1. orthorhombic GeMgN2, -1.5% biaxial strain parallel to (001): GGA-PBE electron effective mass 0.25 m_e
2. Ba3HfO9Sn2 (#47), fixed Ba3HfTi2O9 cell: mBJ electron effective mass 0.34 m_e